Calculations on a surface Hf atom (bonded to 6 O, and to O of the adsorbate; 0.8 Å below the adsorbate-free surface's top heavy atom; one of 2 alike) beside reacted hexafluoroacetylacetone (enol) (split into C5HF6O2 (on Hf) and H (on O)) on clean m-HfO2(-111) (adsorbate coverage of 0.76 per nm²) with HSE06 ΔSCF on r²SCAN+rVV10 geometries (remark: its lab check passed, but had no case like this; its calibration, in a metal, may not carry over; other products may be lower; less sure for a transition metal in a compound) yield a Hf 4f7/2 core-level binding energy (CLBE, from the surface's pre-adsorption vacuum level, aligned to one measured peak) of 21.40 eV.